Within r2SCAN meta-GGA, ZnIn8Bi2 in Immm is found to have a DOS(EF) of 0.44 per eV per atom.